DFT results

crystal & symmetry & case & method & result \\
\hline
(10-10) Ba$_{2}$SrAu$_{6}$ surface & P6/mmm, #191 & d$_{slab}$ = 14.3 Å & r2SCAN meta-GGA & mean distance to the nearest neighbour 2.956 Å; distance between the film's outermost nuclei 11.93 Å; shortest distance between two atoms 2.737 Å \\
TaMn & - & (110) film, about 13 Å thick, with Ru for the outermost Mn & DFT (PBEsol) & mean distance to the nearest neighbour 2.609 Å; height between the outermost atoms 10.88 Å; distance from a replaced site to the nearest atom of the rest of the film 2.592 Å \\
(11-20) TiPdGe surface & P6$_{3}$mc, #186 & d$_{slab}$ = 8.4 Å & r2SCAN meta-GGA & mean distance to the nearest neighbour 2.506 Å; distance between the film's outermost nuclei 6.580 Å; shortest distance between two atoms 2.465 Å \\
SrRhZnIn & R3m & (11-20) surface, 8.8 Å film & r2SCAN meta-GGA & mean distance to the nearest neighbour 2.710 Å; distance between the film's outermost nuclei 6.621 Å; shortest distance between two atoms 2.466 Å \\
(100) marcasite FeS$_{2}$ surface & Pnnm, #58 & d$_{slab}$ = 6.6 Å & r2SCAN meta-GGA & mean distance to the nearest neighbour 2.118 Å; distance between the film's outermost nuclei 6.140 Å; shortest distance between two atoms 2.090 Å \\
MoRhP & Pnma & (010) surface, 5.8 Å film & r2SCAN meta-GGA & mean distance to the nearest neighbour 2.299 Å; distance between the film's outermost nuclei 4.403 Å; shortest distance between two atoms 2.278 Å \\
(101) MgPd$_{5}$Al$_{4}$ surface & P4/mmm, #123 & d$_{slab}$ = 8.9 Å & r2SCAN meta-GGA & mean distance to the nearest neighbour 2.548 Å; distance between the film's outermost nuclei 8.206 Å; shortest distance between two atoms 2.475 Å \\
(10-10) Os$_{2}$B$_{3}$ surface & P6$_{3}$/mmc, #194 & d$_{slab}$ = 10.1 Å & r2SCAN meta-GGA & mean distance to the nearest neighbour 2.025 Å; distance between the film's outermost nuclei 8.307 Å; shortest distance between two atoms 1.769 Å \\
(110) AgIn$_{5}$ surface & P4/mmm, #123 & d$_{slab}$ = 4.6 Å & r2SCAN meta-GGA & mean distance to the nearest neighbour 3.032 Å; distance between the film's outermost nuclei 2.529 Å; shortest distance between two atoms 2.754 Å \\
(10-10) Sc$_{3}$IrO surface & R-3c, #167 & d$_{slab}$ = 5.3 Å & r2SCAN meta-GGA & mean distance to the nearest neighbour 2.195 Å; distance between the film's outermost nuclei 4.420 Å; shortest distance between two atoms 2.011 Å \\
(010) In$_{2}$AlSb$_{3}$ surface & Pmmn, #59 & d$_{slab}$ = 11.7 Å & DFT (PBEsol) & mean distance to the nearest neighbour 2.890 Å; distance between the film's outermost nuclei 9.293 Å; shortest distance between two atoms 2.757 Å \\
(110) Pd$_{4}$CuAl$_{3}$ surface & P4/mmm, #123 & d$_{slab}$ = 6.4 Å & r2SCAN meta-GGA & mean distance to the nearest neighbour 2.540 Å; distance between the film's outermost nuclei 4.532 Å; shortest distance between two atoms 2.463 Å \\
(110) RuIr$_{2}$Co surface & P4/mmm, #123 & d$_{slab}$ = 7.5 Å & DFT (PBEsol) & mean distance to the nearest neighbour 2.503 Å; distance between the film's outermost nuclei 5.550 Å; shortest distance between two atoms 2.493 Å \\
(010) NaNiO$_{2}$ surface & Pmmn, #59 & d$_{slab}$ = 6.8 Å & r2SCAN meta-GGA & mean distance to the nearest neighbour 1.984 Å; distance between the film's outermost nuclei 4.729 Å; shortest distance between two atoms 1.866 Å \\
(100) Sr$_{2}$Ga$_{3}$ surface & Fdd2, #43 & d$_{slab}$ = 10.4 Å & r2SCAN meta-GGA & mean distance to the nearest neighbour 2.794 Å; distance between the film's outermost nuclei 9.905 Å; shortest distance between two atoms 2.482 Å \\
(001) Nb$_{11}$W surface & Immm, #71 & d$_{slab}$ = 4.9 Å & r2SCAN meta-GGA & mean distance to the nearest neighbour 2.702 Å; distance between the film's outermost nuclei 2.891 Å; shortest distance between two atoms 2.674 Å \\